DFT results

| crystal | space group | case | theory | A_iso(¹³C) [MHz] | b(¹³C) (where A∥ = a + 2b) [MHz] | atomic spin population (Voronoi partitioning) [electrons] |
|---|---|---|---|---|---|---|
| 4H-SiC | P6₃mc, #186 | Ni substitutional on Si, 4H polytype, charge 0, spin 1, on the hexagonal site of Si, about Cs symmetry, nucleus: C with 3 Si at 1.86 Å and 1 Ni at 1.97 Å, 1.97 Å from the atom with the most spin | PBEsol on HSE06 geometries | 25.0 | 9.59 | 0.231 |